Simulation summary

crystal  space group  case  theory  remark  DOS near E_F (about ±0.4 eV) [states/eV per atom]
TaMo3Se8  P-6m2, No. 187  -  PBE+D3(BJ)  -  0.203
tetragonal WSi2  -  neutral Si vacancy (V_Si), 27 atoms per supercell  PBE  -  0.328
ordered Zr0.5Ti0.5N  R-3m, No. 166  W substituting for Zr (W_Zr), x_W = 12.5%  PBEsol  -  0.370
ordered Si0.5Ge0.375Sn0.125  P3m1, No. 156  Al substituting for Si (Al_Si) (next to 4 Si), x_Al = 6.25%  PBEsol  -  0.096
NbWSe4  C2/m, No. 12  -  r2SCAN  -  0.433
Ag12Sn3Sb  Pmm2, No. 25  neutral Sn-on-Ag antisite (Sn_Ag) (site 5 of 8), 32 atoms per supercell  r2SCAN  doubtful  0.237
Hf4NbN5  R-3m, No. 166  Ta substituting for Hf (Ta_Hf) (site 1 of 2), x_Ta = 8.33%  PBEsol  -  0.305
ordered Ta0.5Nb0.5C  P3m1, No. 156  Mo substituting for Ta (Mo_Ta), 1/9 substitution  r2SCAN  -  0.677